{"compound": "Mg-Zr-Nb compound MgZr2Nb", "space_group": "C2/m, #12", "method": "r2SCAN", "cell volume per atom [A^3/atom]": 21.7}